First-principles data

Compound  Space group  Functional  Result  measured
Zn7FeScO10  Pm  r2SCAN+U  shear modulus G 49 GPa; Young modulus 133 GPa  -
TmScS3  Pnma, no. 62  r2SCAN  shear modulus G 40 GPa; Young modulus 102 GPa  -
VGe  P2_13, no. 198  r2SCAN  shear modulus G 79 GPa; Young modulus 204 GPa  -
AlSnF7  Imma  r2SCAN  shear modulus G 27 GPa; Young modulus 66 GPa  -
CuAl2O4  P42/mcm  r2SCAN+U  shear modulus G 40 GPa; Young modulus 109 GPa  -
scheelite lutetium vanadate  -  r2SCAN  shear modulus G 67 GPa; Young modulus 177 GPa  -
MgTiTa2N4  Pmma, no. 51  r2SCAN  shear modulus G 218 GPa; Young modulus 525 GPa  -
ZrPS4Cl  P-1, no. 2  r2SCAN+rVV10  shear modulus G 10 GPa; Young modulus 26 GPa  -
MoAgAsS  R3m, no. 160  r2SCAN+rVV10  shear modulus G 41 GPa; Young modulus 108 GPa  -
Cu2CdO4  Fd-3m, no. 227  r2SCAN  shear modulus G 42 GPa; Young modulus 116 GPa  -
Ca9Sn3O  P-3m1, no. 164  r2SCAN  shear modulus G 36 GPa; Young modulus 84 GPa  -
Mg5Be7As8  P21/m  r2SCAN+rVV10  shear modulus G 47 GPa; Young modulus 117 GPa  -
PrB2O4Cl  P-1  r2SCAN+rVV10  shear modulus G 41.3 GPa  -
Sc2IrO6  P-31m, no. 162  r2SCAN  shear modulus G 108 GPa; Young modulus 277 GPa  -
ordered V3Sb0.5P0.5  F4_132, no. 210  r2SCAN  shear modulus G 112 GPa; Young modulus 283 GPa  -
Y2FeNi9  Immm, no. 71  r2SCAN  shear modulus G 74 GPa; Young modulus 192 GPa  -
CdCo3S4  P3m1  r2SCAN+rVV10  shear modulus G 26 GPa; Young modulus 68 GPa  -
LiMn2FeTe4  I-42m, no. 121  r2SCAN+rVV10  shear modulus G 10 GPa; Young modulus 28 GPa  -
Ti2PdIn  I4/mmm  PBEsol  shear modulus G 34 GPa; Young modulus 93 GPa  -
beta-cristobalite aluminium orthophosphate  -  r2SCAN  shear modulus G 41 GPa; Young modulus 110 GPa  AlPO4 (berlinite, P3121): shear modulus 33 GPa (298 K, isotropic average, constant electric field)
Cm  P63/mmc  r2SCAN  shear modulus G 23 GPa; Young modulus 57 GPa  -
CdAs  Pbca, no. 61  r2SCAN  shear modulus G 26 GPa; Young modulus 69 GPa  -
CaGa2BiAs  P21/m  r2SCAN+rVV10  shear modulus G 33 GPa; Young modulus 82 GPa  -
Nb2S  P4/nmm, no. 129  r2SCAN  shear modulus G 50.4 GPa; Young modulus 124 GPa  -
Tl2SnS2  P-3m1, no. 164  PBEsol  shear modulus G 15 GPa; Young modulus 38 GPa  -
Rb3Cu2Cl9  R-3c, no. 167  r2SCAN  shear modulus G 6 GPa; Young modulus 16 GPa  -
Cu6HfO8  Fm-3m  r2SCAN+U  shear modulus G 45 GPa; Young modulus 123 GPa  -
bismuth orthoniobate  Imm2, no. 44  r2SCAN  shear modulus G 29 GPa; Young modulus 67 GPa  -
Mg3InN3  P2/m, no. 10  r2SCAN  shear modulus G 62 GPa; Young modulus 159 GPa  -
Ba4FeNbO8  P2_1/c, no. 14  r2SCAN+U  shear modulus G 37 GPa; Young modulus 95 GPa  -
MnNb4Te4  P4/m, no. 83  r2SCAN  shear modulus G 9 GPa; Young modulus 22 GPa  -
LiAlB4C4  C2/m, no. 12  r2SCAN  shear modulus G 110 GPa; Young modulus 263 GPa  -